Crystal  Symmetry  Theory  Remark  Magnetization M [μB/atom]
calcium strontium orthosilicate (SrCaSiO4)  P2_1/c  r2SCAN  -  0.0
Tb6Co2Ga  Immm  r2SCAN  4f moments left out  0.0
Na2MgSnS4  P2/m  r2SCAN+rVV10  -  0.0
Cs2CoO3  Cc  r2SCAN+U  the magnetic order is undecided  0.5